Simulation summary

HSE06 ΔSCF on r²SCAN+rVV10 geometries run on hydroxylated α-Al2O3(0001), with 15.3 bridging OH per nm², surface Al atom (bonded to 5 O; 1.4 Å below the adsorbate-free surface's top heavy atom) beside the adsorbed product of the step O-H* + WF6 → O-WF5* + HF, coverage 0.73 per nm² (remark: its lab check passed, but had no case like this; its calibration, in a metal, may not carry over; the product may have lower forms) finished: aluminum 2p3/2 ionisation energy referred to the adsorbate-free surface's vacuum level after calibration against a single measured line = 77.83 eV